Computed values

According to transition-state theory on RPBE//r²SCAN+rVV10, the etch step (*N)2(*NH)SiH + HF(g) + H2O(g) → (*N)2(*NH)SiF + H2(g) + H2O(g) (HF replacing H, with H2O as the proton's relay) on β-Si3N4(0001) with surface group densities of 6.0 nm⁻² for NH2 and 6.0 nm⁻² for NH (cell area 1.50 nm²) (remark: r2SCAN+rVV10 missed its lab check on barriers; a higher saddle may lie on the way) has a log10 of the rate constant in s⁻¹ for passage from the adsorbed state through the TS at 25 °C of -20.9, a log10 of the rate constant in s⁻¹ for passage from the adsorbed state through the TS at 250 °C of -6.5 and a log10 of the rate constant in s⁻¹ for passage from the adsorbed state through the TS at 600 °C of 1.2.